- amorphous InGaZnO4, O atom (bonded to 2 Ga and 2 Zn; 2.68 Å from the defect) at an O vacancy holding one H (charge +1; as H on metal; the missing O was bonded to 2 Ga and 1 Zn; nearest metals Zn at 2.2 Å, Ga at 2.2 Å, Ga at 2.4 Å, Zn at 2.8 Å and Ga at 3.2 Å): HSE06 on r2SCAN geometries (remark: such values missed their lab check; a learned potential made the glass) oxygen-17 quadrupolar coupling C_Q -3.03 MHz